We ran r²SCAN+D3(BJ) on a 2D form of rhombohedral ordered Zr$_{0.25}$Ti$_{0.75}$Se$_{2}$ [#166] (1L) and found that its cleavage energy is 0.4 J/m².